Compound  Space group  Theory  Mass density of the liquid phase from first-principles molecular dynamics at the computed melting point [g/cc]  Mean self-diffusion coefficient D of the liquid at the calculated melting temperature from ab initio molecular dynamics [10⁻⁵ cm²/s]  DFT-MD melt DOS(EF) at the computed melting point [per eV and atom]
rhombohedral Zn7Hf6  R-3m, No. 166  ab initio molecular dynamics (r2SCAN, at a learned potential's melting point)  10.17  0.7  0.70